Computed values

Task: estimate the DFT-PBEsol result for a neutral vacant lutetium site (4-fold site) in Lu5Ga3O [Fmmm] (36 atoms/cell).
Answer: density of states within about 0.4 eV of the Fermi level 0.571 states/eV per atom